Crystal  Space group  Case  Functional  Remark  Result
ordered GeTe0.75S0.25  R-3m, no. 166  temperature: 600, bands: hse06, carriers: holes, doping: 19  AMSET without the carriers' screening of phonons (r2SCAN's bands fitted to HSE06's, with spin-orbit coupling)  -  hole mobility at 600 K (AMSET) 66 cm²/(V s); μ_h (AMSET, 600 K, second-best axis) 82 cm²/(V s); POP share of the total hole scattering rate at 600 K (pure crystal) 87 %; polar optical phonon scattering rate of holes in the pure crystal at 600 K 47.1 per ps; hole drift mobility μ computed using AMSET at a carrier density of 10¹⁹ cm⁻³ and 600 K 58 cm²/(V s); electrical conductivity σ computed with AMSET for 10¹⁹ cm⁻³ hole doping at 600 K 106 S/cm
FeRh15O24  P1  -  r2SCAN+U  -  calculated direct band gap 0.90 eV
B3 AlSb  -  (331)-oriented surface  DFT-r2SCAN  may be polar  γ_surf 0.86 J m-2
PtInGa  F-43m  -  DFT-r2SCAN  -  ΔH_f -0.56 eV per atom